LDA (VWN) predicts that a Pt atom occupying an Ir lattice site in tetragonal Mg$_{6}$IrZn [I4/mmm, No. 139] (20% Pt doping) has an average DOS within approximately ±0.4 eV of the Fermi level of 0.325 states/eV per atom.

LDA gives the neutral Sc vacancy (14-fold site) in orthorhombic Sc$_{3}$CoAg$_{2}$ [Cmmm, No. 65] (simulation box of 36 atoms) an average DOS within approximately ±0.4 eV of the Fermi level of 0.776 states/eV per atom.

r²SCAN+D3(BJ) predicts that Hf2Ti3N4 [P-3m1] has an average DOS within approximately ±0.4 eV of the Fermi level of 0.435 states/eV per atom.

HSE06 predicts that Sc3Se [Pnma] has an average DOS within approximately ±0.4 eV of the Fermi level of 0.646 states/eV per atom.

r²SCAN+D3(BJ) predicts that a Na atom occupying an In lattice site (7-fold site) in cubic Pd$_{3}$In$_{7}$ [Im-3m, No. 229] (1 of 28 replaced) (remark: doubtful) has an average DOS within approximately ±0.4 eV of the Fermi level of 0.247 states/eV per atom.

r²SCAN gives a Ni atom occupying a Pt lattice site in a sheet of PtPdTe$_{3}$S (1 of 4 replaced) an average DOS within approximately ±0.4 eV of the Fermi level of 0.409 states/eV per atom.

PBEsol gives Ba2IrZnN [P4/mmm] an average DOS within approximately ±0.4 eV of the Fermi level of 0.507 states/eV per atom, a Hill shear modulus of 30.93 GPa, a Hill-averaged Young's modulus of 80.33 GPa, an elastic constant C$_{11}$ of 101.2 GPa, an elastic constant C$_{12}$ of 18.28 GPa and an elastic constant C$_{13}$ of 31.36 GPa.

HSE12s+SOC predicts that CaPtAuAl2 [Fmm2] has an average DOS within approximately ±0.4 eV of the Fermi level of 0.407 states/eV per atom.

vdW-DF-cx predicts that tetragonal Ti$_{2}$FeIr$_{2}$PdZn$_{2}$ [P-4m2, No. 115] has an average DOS within approximately ±0.4 eV of the Fermi level of 0.333 states/eV per atom.

r²SCAN gives Ta substituting for Ti in TiRh3In2 [P4/mmm] (1 in 4) an average DOS within approximately ±0.4 eV of the Fermi level of 0.544 states/eV per atom.

TM predicts that a Si atom occupying a Ti lattice site in δ′-dititanium nitride (12.5% Si doping) has an average DOS within approximately ±0.4 eV of the Fermi level of 0.509 states/eV per atom.

LDA gives a B atom occupying an Al lattice site in B8 aluminum arsenide (1 of 18 replaced) an average DOS within approximately ±0.4 eV of the Fermi level of 0.239 states/eV per atom.

LDA predicts that the neutral Sn vacancy in cubic ordered V$_{3}$Sn$_{0.5}$Ge$_{0.5}$ [Pm-3, No. 200] (simulation box of 32 atoms) has an average DOS within approximately ±0.4 eV of the Fermi level of 1.445 states/eV per atom.

optPBE-vdW predicts that rhombohedral Ti$_{3}$WRu$_{4}$ [R-3m, No. 166] has an average DOS within approximately ±0.4 eV of the Fermi level of 1.127 states/eV per atom.

PBEsol gives trigonal V$_{8}$Al$_{4}$CN$_{3}$ [P-3m1, No. 164] an average DOS within approximately ±0.4 eV of the Fermi level of 0.653 states/eV per atom, a Hill shear modulus of 138.9 GPa, a Hill-averaged Young's modulus of 335.2 GPa, an elastic constant C$_{11}$ of 358.6 GPa, an elastic constant C$_{12}$ of 76.42 GPa and an elastic constant C$_{13}$ of 123.9 GPa.

r²SCAN+SOC predicts that a S atom occupying a Se lattice site (site 5 of 7) in monoclinic Y$_{4}$ScSe$_{7}$ [Cm, No. 8] (1 of 21 replaced) has an average DOS within approximately ±0.4 eV of the Fermi level of 0.218 states/eV per atom.

r²SCAN predicts that cubic CaCu$_{7}$O$_{12}$ [Im-3, No. 204] has an average DOS within approximately ±0.4 eV of the Fermi level of 0.412 states/eV per atom.

r²SCAN gives a Sb atom occupying a Fe lattice site (next to 8 Fe) in D03 triiron aluminide (1 of 24 replaced) an average DOS within approximately ±0.4 eV of the Fermi level of 0.778 states/eV per atom, a spin polarization near the Fermi level of -58.34 %, a total magnetic moment per cell of 56.38 μ_B and a largest single-site spin moment (m$_{max}$) of 2.716 μ_B.

r²SCAN predicts that PdPtSi [P4/nmm] has an average DOS within approximately ±0.4 eV of the Fermi level of 0.208 states/eV per atom, a Hill shear modulus of 59.05 GPa, a Hill-averaged Young's modulus of 160.3 GPa, an elastic constant C$_{11}$ of 247.8 GPa, an elastic constant C$_{12}$ of 159.5 GPa and an elastic constant C$_{13}$ of 130.3 GPa.

r²SCAN+rVV10 predicts that a Cd atom occupying an Al lattice site in tetragonal Pt$_{2}$CuAl [P4/mmm, No. 123] (1 of 8 replaced) has an average DOS within approximately ±0.4 eV of the Fermi level of 0.223 states/eV per atom.

r²SCAN gives orthorhombic Zr$_{8}$CrFe$_{2}$Pt [C222, No. 21] an average DOS within approximately ±0.4 eV of the Fermi level of 1.056 states/eV per atom and a spin polarization near the Fermi level of -3.92 %.

PBEsol gives O substituting for N (next to 5 Ti and 1 Zr) in ZrTi3N4 [Cmmm] (25% O) an average DOS within approximately ±0.4 eV of the Fermi level of 0.381 states/eV per atom.

r²SCAN gives a neutral H interstitial in InBi [I4/m] (24-atom cell) an average DOS within approximately ±0.4 eV of the Fermi level of 0.456 states/eV per atom.

r²SCAN gives a neutral Zr self-interstitial in rhombohedral Zr$_{2}$Mo$_{2}$C$_{3}$ [R3m, No. 160] (simulation box of 28 atoms) an average DOS within approximately ±0.4 eV of the Fermi level of 0.389 states/eV per atom.